Calculated properties

Q: What does r2SCAN meta-GGA give for the a-Al$_{2}$O$_{3}$/crystalline Hf$_{3}$Zr interface, with 7 O/nm² at the interface (remark: a learned potential made the glass; this method failed its lab check)?
A: The effective workfunction Φ$_{eff}$ is 3.398 eV.